DFT results

## chalcopyrite CdSnSb₂
DFT-PBEsol results
C44: 24.47 GPa
VRH Poisson's ratio: 0.312
vL (polycrystal): 3.429 km/s
polycrystalline transverse sound velocity: 1.791 km/s
Debye temperature from elastic constants: 183.7 K

## cadmium zinc telluride Cd₃Zn₂Te₅ (space group I4̄m2), (100) facet, t_film = 4.5 Å
DFT-HSE06 results
surface energy γ: 0.20 J m-2

## AgC₂O₂ (space group P2₁/c), phosphorus atom occupying a carbon lattice site (PC) (site 2 of 2), 6.25% P substitution
mBEEF results
total spin magnetic moment of the cell: 1 μ_B
highest spin magnetic moment among all atomic sites: 0.206 μ_B

## copper mercury tin sulfide Cu₂HgSnS₄ (space group Pmn2₁), (110) facet, t_film = 10.1 Å
N12 results
remark: doubtful: it includes the strain energy of another functional's geometry
surface energy γ: 0.13 J m-2

## SnGeSb₄Te₈ (space group Pm), neutral missing antimony atom (VSb) (site 2 of 4), 28 atoms/cell
DFT-HSE06 results
theoretical max. energy gap near EF: 0.222 eV
theoretical gap between the highest occupied and lowest unoccupied levels: 0.000 eV

## Ag5Al3, (100) film, about 9 Å thick ({103} on the underlying tetragonal axes), with Au for the outermost Ag
HSE12 results
theoretical energy gap: 0.00 eV

## hafnium silver sulfide Hf₂AgS₄ (space group Fd3̄m)
DFT-r2SCAN results
formation energy per atom: -1.47 eV/atom

## CuAl2O4 (space group I41/amd), Fe substituting for Al, 1 in 8
DFT-PBEsol results
near-Fermi-level density of states (DOS, window half-width ≈ 0.4 eV): 0.505 states/eV per atom
degree of spin polarisation around EF: -64.62 %
total spin magnetic moment of the cell: 4.999 μ_B
highest spin magnetic moment among all atomic sites: 1.730 μ_B

## nickel zinc nitride Ni₆Zn₂N (space group Fm3̄m)
PET-OMat-S (machine-learned potential) results
Hill-averaged shear modulus GH: 72.22 GPa
modulus of elasticity (Hill average): 190.5 GPa
C11: 249.9 GPa
C12: 138.4 GPa
C44: 85.89 GPa
VRH Poisson's ratio: 0.319

## copper indium aluminum telluride Cu₂InAlTe₄ (space group I4̄2m)
DD-r2SCANH results
theoretical max. energy gap near EF: 1.163 eV
theoretical gap between the highest occupied and lowest unoccupied levels: 1.163 eV

## Y5AgZn2 (space group Fmmm), Lu substituting for Y (15-fold site), 1 in 20
HSE12 results
near-Fermi-level density of states (DOS, window half-width ≈ 0.4 eV): 0.718 states/eV per atom

## orthorhombic SiSe₂, palladium atom occupying a silicon lattice site (PdSi), 1-in-16 replacement
evGW0@r2SCAN results
remark: doubtful
theoretical max. energy gap near EF: 2.057 eV
experiment: undoped SiSe2 (phase not stated): band gap = 2.4 eV